First-principles data

Interstitial C next to a vacancy of Zr in ZrAl (Cmcm) was studied in r2SCAN meta-GGA (remark: not checked against measurements; only metastable, as the same atoms are lower as a pair), where its E_f − E_f,min for C sites, Zr-rich limit bounded by zero native defect formation energy equals 4.15 eV, its E_f − E_f,min for C sites, Al-rich limit bounded by zero native defect formation energy equals 2.81 eV and its E_f − E_f,min for C sites at mid-range chemical potentials equals 3.48 eV.